Simulation summary

r2SCAN+rVV10 run on tetragonal Tl2HgSnS4 (I-42m) finished: net moment = 0.00 μB per atom
r2SCAN meta-GGA run on triclinic LiTaOF4 (P1) finished: net moment = 0.00 μB per atom
r2SCAN meta-GGA run on hexagonal BaHgSn (P63/mmc) finished: net moment = 0.00 μB per atom
r2SCAN meta-GGA run on Na5PbSb (Cm) finished: net moment = 0.00 μB per atom